Computed values

According to r²SCAN + spin-orbit coupling, tetragonal AgGa₅Se₈ (silver gallium selenide) in P4̄2m has a r2SCAN band gap with spin-orbit coupling of 0.94 eV.

According to r2SCAN, orthorhombic Sr₃O₂F in Cmcm has a 2p orbital population per O atom (occupied states) of 5.4, a barycentre of the filled part of the O 2p band referenced to the Fermi energy of -4.11 eV, a 2p orbital population per F atom (occupied states) of 5.8 and a barycentre of the filled part of the F 2p band referenced to the Fermi energy of -7.59 eV.

At the r²SCAN+rVV10 level, K6NbP4 in P63mc shows a mean K Bader volume of 23.6 Å^3, a mean Nb Bader volume of 16.4 Å^3 and a mean P Bader volume of 45.5 Å^3.

At the r²SCAN + spin-orbit coupling level, orthorhombic CaGaB₃O₇ in Cmme shows a SOC-induced valence-band spin splitting of 0.00 meV, a valence-band spin-splitting strength αv of 0.00 eV Å, an energy separation of the spin-split conduction bands of 0.00 meV and a conduction band spin splitting parameter αc of 0.00 eV Å.